Crystal & Case & Functional & Remark & Result \\
\hline
gas-phase dissociation Co(acac)2 → Co(acac) + acac & acac: acetylacetonato & r2SCAN-D4//ωB97X-D3(BJ) & not checked against measurements & D_0 4.52 eV \\
a (110) superlattice of perovskite SrTiO3 and SrZrO3 & 1 and 1 cation planes in turn, stress-free, space group P21, pseudocubic axes a ≤ b & LDA & not checked against measurements & cell parameter a 3.943 Å; unit cell parameter b 3.950 Å; c-axis length 4.018 Å; unit-cell volume per formula unit (V/Z) 62.58 Å3; average M–X–M angle between connected octahedra 159.9 ° \\